Task: estimate the HSEsol result for the (010) facet of LaY2Ni4Zn2 (C2/m) (8.2 Å thick) (remark: doubtful: it includes the strain energy of another functional's geometry).
Answer: surface energy σ 1.49 J/m2